First-principles data

Al on La's site next to interstitial H in hexagonal La2O3 (P-3m1) (charge -1, Cs symmetry) was studied in HSE06 at r²SCAN's lattice, where its ⟨d(H–La)⟩ (defect H, 3 neighbors, 70-site cell, 1 k-point) equals 2.528 Å and its ⟨d(Al–O)⟩ (defect Al, 4 neighbors, 70-site cell, 1 k-point) equals 1.792 Å.